optB88-vdW//rev-vdW-DF2 predicts that TiCl4* → TiCl3* + Cl* on the Si/Ti-terminated C54-TiSi2(131) surface (lattice parameters a < b < c) (remark: the same calculation in rev-vdW-DF2 missed its lab check; the saddle has no imaginary mode on a rigid slab; it probably has a faster way to split) has an activation energy (E_a) relative to the adsorbed reactant state of 0.08 eV and an apparent activation energy relative to the gas-phase reactant of -3.17 eV.

rev-vdW-DF2 predicts that CO2(ads) → CO(ads) + O(ads) on Al3Sc(111) with mixed Al/Sc termination (remark: this method missed its lab check) has an activation energy (E_a) relative to the adsorbed reactant state of 0.34 eV and an apparent activation energy relative to the gas-phase reactant of -0.89 eV.

rev-vdW-DF2 gives the dissociation of adsorbed CCCHCHCHCHCHO into adsorbed CHCHCHCHCHCC and O on Cu(111) (remark: this method missed its lab check) an activation energy (E_a) relative to the adsorbed reactant state of 1.79 eV.

RPBE//rev-vdW-DF2 gives the reaction Al(C2H5)Cl* → Al(C2H5)* + Cl* on Al-terminated γ-TiAl(110) an activation energy (E_a) relative to the adsorbed reactant state of 0.16 eV.

RPBE//rev-vdW-DF2 gives the dissociation of adsorbed CF4 into adsorbed CF3 and F on Ru(0001) an activation energy (E_a) relative to the adsorbed reactant state of 1.77 eV and an apparent activation energy relative to the gas-phase reactant of 1.85 eV.

RPBE//rev-vdW-DF2 predicts that ligand loss from Ta(N(CH3)2)3* to give Ta(N(CH3)2)2* and N(CH3)2* on aluminum-terminated Al3Ta(110) has an activation energy (E_a) relative to the adsorbed reactant state of 0.98 eV.

optB88-vdW//rev-vdW-DF2 gives the reaction CoCp2* → Co(Cp)* + (Cp)* on Co(0001) (remark: the same calculation in rev-vdW-DF2 missed its lab check; it probably has a faster way to split; the saddle is mainly another motion than the bond's breaking) an activation energy (E_a) relative to the adsorbed reactant state of 1.12 eV and an apparent activation energy relative to the gas-phase reactant of -0.31 eV.

RPBE//rev-vdW-DF2 predicts that the reaction Ir(Cp)* → Ir(cyclo[CCHCHCHCH])* + H* on Ir(111) has an activation energy (E_a) relative to the adsorbed reactant state of 1.75 eV.

RPBE//rev-vdW-DF2 predicts that the surface reaction Ni(CH3N(CH3)CH2CHN(CH3)CH3)Cl2(ads) → NiCl2(ads) + CH3N(CH3)CH2CHN(CH3)CH3(ads) on NiAl(110) with mixed Al/Ni termination (remark: the barrier may be far too high, as the path may not begin at the reactant's lowest pose) has an activation energy (E_a) relative to the adsorbed reactant state of 0.82 eV.

rev-vdW-DF2 predicts that the reaction CH3CH2CH2C* → CH3CH2CHC* + H* on Rh(111) (remark: this method missed its lab check) has an activation energy (E_a) relative to the adsorbed reactant state of 0.71 eV.

r2SCAN+rVV10//rev-vdW-DF2 gives the reaction SiHBr* → SiH* + Br* on Si-terminated NbSi2(10-12) (remark: the same calculation in rev-vdW-DF2 missed its lab check; an earlier saddle may be higher) an activation energy (E_a) relative to the adsorbed reactant state of 0.43 eV.

RPBE//rev-vdW-DF2 gives the rearrangement of Hf(NH2)I4* into Hf(HI)(NH)I3* on the Hf/N termination of HfN(100) (remark: the program warned about an electronic state) an activation energy (E_a) relative to the adsorbed reactant state of 1.53 eV.

optB88-vdW//rev-vdW-DF2 gives *CH2N → *CH2 + *N on theta-CuAl2(001) (Al-terminated) (remark: the same calculation in rev-vdW-DF2 missed its lab check) an activation energy (E_a) relative to the adsorbed reactant state of 1.02 eV.

RPBE//rev-vdW-DF2 predicts that the surface reaction HCOOH(ad) → HCOO(ad) + H(ad) on ethylbenzene-modified Mo(110) (1.7 molecules nm⁻²) (1.75 nm² cell, PhEt: ethylbenzene) (remark: the search may have missed a lower arrangement of the layer) has an activation energy (E_a) relative to the adsorbed reactant state of 0.64 eV and an E_a,rev (from separately adsorbed products) of 1.81 eV.

rev-vdW-DF2 gives the reaction Al(N(CH3)2)2F* → Al(N(CH3)2)2* + F* on Al/Rh-terminated RhAl(110) (remark: this method missed its lab check) an activation energy (E_a) relative to the adsorbed reactant state of 0.96 eV and an apparent activation energy relative to the gas-phase reactant of -1.79 eV.

RPBE//rev-vdW-DF2 gives the reaction Ni(cyclo[C(CHCH3)CHCHCHCH])(EtCp)* → Ni(EtCp)* + cyclo[C(CHCH3)CHCHCHCH]* on Ni-terminated δ-Ni2Si(100) (axes b < a < c) (remark: the saddle has no imaginary mode on a rigid slab; the barrier may be too low, as DFT didn't follow the whole path) an activation energy (E_a) relative to the adsorbed reactant state of 0.69 eV.